DFT results

Compound & Space group & Functional & Remark & Result \\
\hline
tetragonal YbGeN2 & I-42d, no. 122 & r2SCAN+rVV10 & - & magnetization M 0.0 μB per atom \\
orthorhombic Th2BeSi & Amm2, no. 38 & r2SCAN & the magnetic order is undecided & largest local moment 0.06 Bohr magnetons; saturation magnetization 0.04 T; magnitude of the spin polarization at the Fermi level 7 %; energy advantage of parallel spin alignment over the best alternative arrangement 2 meV per magnetic atom \\